| formula | case | theory | remark | result |
|---|---|---|---|---|
| F impurity at the Σ5 (210)[001] symmetric tilt grain boundary in face-centered cubic Ir | one impurity atom per 0.83 nm² | r2SCAN | only its sign was checked against measurements; a lower, rearranged form isn't counted; the fracture surfaces are metastable | Rice-Wang change in work of separation per solute atom, solute left in its as-cleaved position (negative if embrittling) -2.49 eV; change in work of separation per unit area (solute left in its as-cleaved position) -0.48 J m-2 |
| Cu replacing Sc at the Σ11(113)[1-10] symmetric tilt GB of L1_2-Al3Sc | one impurity atom per 1.11 nm² | r2SCAN | not checked against measurements | free-surface minus interface segregation energy per solute atom (Rice-Wang, negative = embrittling), with the most stable site on either fracture surface -0.18 eV; change in work of separation per unit area (solute at its most stable site on either fracture surface) -0.03 J m-2; FS segregation energy of the solute from a substitutional site in bulk Al3Sc, minimum-energy site on either fracture surface (negative = bound) -1.30 eV |
| interstitial N at the Σ5 (310)[001] symmetric tilt grain boundary in θ-CuAl2 | one impurity atom per 0.91 nm² | RPBE | not checked against measurements | free-surface minus interface segregation energy per solute atom (Rice-Wang, negative = embrittling), with the most stable site on either fracture surface -0.27 eV |
| Si solute at the Σ9(114)[1-10] STGB in bcc Mo | one impurity atom per 0.84 nm² | PBEsol | only its sign in r2SCAN was checked against measurements | Rice-Wang change in work of separation per solute atom, solute left in its as-cleaved position (negative if embrittling) -0.41 eV |
| Sn solute atom at the Σ3 (112) symmetric tilt grain boundary about [1-10] in fcc Rh | one impurity atom per 0.71 nm² | PBEsol | only its sign in r2SCAN was checked against measurements | Rice-Wang change in work of separation per solute atom, solute left in its as-cleaved position (negative if embrittling) -0.60 eV |
| H-doped Σ17(410)[001] symmetric tilt grain boundary in fcc Cu | one impurity atom per 0.79 nm² | r2SCAN | only its sign was checked against measurements | free-surface minus interface segregation energy per solute atom (Rice-Wang, negative = embrittling), with the most stable site on either fracture surface -0.44 eV; change in work of separation per unit area (solute at its most stable site on either fracture surface) -0.09 J m-2 |
| Mo impurity in the Σ7 (0001) twist GB of hcp Ru | one impurity atom per 1.33 nm² | r2SCAN | only its sign was checked against measurements | Rice-Wang change in work of separation per solute atom, solute left in its as-cleaved position (negative if embrittling) 0.04 eV; change in work of separation per unit area (solute left in its as-cleaved position) 0.00 J m-2 |
| interfacial Ti at coincident Cu(111)/w-AlN(000-1) (N-terminated) | solute coverage 1 atom per 0.72 nm², 13:9 coincidence cell, 13.9° rotation, AlN strained -2.2% and -2.2% | PBEsol | the same calculation in r2SCAN missed its lab check; an idealized interface, with no sites tried inside the AlN; the fracture surfaces are metastable; the conductor would break within itself first | change in ideal work of separation per segregant atom, Rice-Wang thermodynamic model, segregant on the Cu fracture surface (negative if embrittling) 1.69 eV |